First-principles data

## Si vacancy near the interface of nitrided SiO2 on the polar faces of 4H-SiC, 3.2 Å into the 4H-SiC from interface 1, the Si face, (0001), of 4H-SiC against nitrided SiO2, at a site bonded to 4 C
HISS results
remark: one site in one model; the defect moves or rebonds away from this site; its rebonding leaves an atom further out short of a bond; the same calculation in HSE06 missed its lab check
+2/+1 trap level above the valence band edge of 4H-SiC: 1.16 eV